Calculated properties

compound	symmetry	case	functional	remark	result
STe4Y4 (101) surface	#87	-	r²SCAN	-	surface energy 0.56 J m⁻²
Al2Ba2Bi2La8O3	#139	-	r²SCAN	-	net magnetization 0.00 Bohr magnetons per atom
NiPtSi2 (111) surface	#11	-	RPBE	-	DFT-RPBE adsorption energy Ead of molecularly adsorbed H2 -0.22 eV
Ni6GeAsP	P-62c	-	r²SCAN	-	V/N 11.6 Å^3/atom
B8BiHf4Ta2Tl	#15	-	r²SCAN	-	degree of elongation of the equilibrium particle shape 1.18; equilibrium crystal shape (ECS) flatness 15.49; relative area of the most exposed facet family in the Wulff construction 89 %; mean specific surface energy of the Wulff polyhedron 0.33 J m⁻²; equilibrium crystal shape (ECS) sphericity Ψ 0.33
beta-diiron trioxide	-	-	r2SCAN+U, for its lowest face	-	surface formation energy per unit area 0.98 J m⁻²
Ca4Li10NaNbS20Si4	#23	-	r2SCAN+rVV10	-	net magnetization 0.00 Bohr magnetons per atom
CuGaMg30O72V16	#143	-	HSE	-	computed Eg 2.07 eV
As2CsKMnO6	#4	-	r2SCAN+U	-	computed Eg 3.39 eV
molybdenum(IV) telluride	#11	V_Te[0] center, under tellurium-rich conditions	r2SCAN+rVV10	-	E_f 1.95 eV
Ta3W5Mo4	C2/m	(100) surface	GGA-PBEsol	-	surface energy 3.63 J m⁻²
C2SiTh	#19	-	HSE	-	computed Eg 1.24 eV
kyanite-type Al2GeO5	-	-	r²SCAN	-	computed Eg 4.77 eV
NdCuGe	P63/mmc	-	r²SCAN	-	shear modulus G 53 GPa; elastic modulus (E) 133 GPa
AlBa3FHNO3 (011) surface	#62	-	band alignment in G0W0 (on r2SCAN's bands)	about 1.3 eV more on a face of like energy	E_vac − E_VBM (G0W0, lowest-energy surface) 4.20 eV; G0W0 electron affinity -1.42 eV
thallium gallium ditelluride	#140	V_Ga[0] center	r2SCAN+rVV10	-	ΔM_tot per vacancy 0.00 μ_B
BO4Pa (100) surface	#2	-	r²SCAN	-	surface energy 0.16 J m⁻²
LaPrF6	P321	-	HSE	4f levels left out	computed Eg 9.81 eV
CuNi12RbSb2Zn9	#25	-	r²SCAN	-	density ρ 7.93 g/cc; energy above the convex hull of competing phases 43 meV per atom; cohesive energy (E_coh) 3.36 eV atom⁻¹; N(EF) 0.41 per eV per atom
NaSr3SbO6	C2	-	r²SCAN	-	density ρ 4.53 g/cc; energy above the convex hull of competing phases 252 meV per atom; cohesive energy (E_coh) 4.70 eV atom⁻¹
Al4Cu3LaO12	#204	-	r²SCAN	-	density ρ 5.65 g/cc; energy above the convex hull of competing phases 12 meV per atom; cohesive energy (E_coh) 5.57 eV atom⁻¹
trinickel phosphide (301) surface	#62	NSP calculation	r2SCAN+rVV10	-	surface energy 2.18 J m⁻²
V4Ir	I4/m	-	r²SCAN	-	density ρ 9.95 g/cc; cohesive energy (E_coh) 5.59 eV atom⁻¹; N(EF) 0.57 per eV per atom
Cs6I4Pd (01-12) surface	#167	-	r2SCAN+rVV10	-	surface energy 0.20 J m⁻²